Nb2N [P-31m], migration of the platinum interstitial
functional: RPBE on r2SCAN geometries
remark: not checked against measurements; a lower, disordered structure isn't counted
barrier to migration parallel to the (001) plane: 0.88 eV
barrier to long-range 3D migration: 1.72 eV
formation energy of the highest transition state for Pt migration, referenced to bulk Pt: 6.32 eV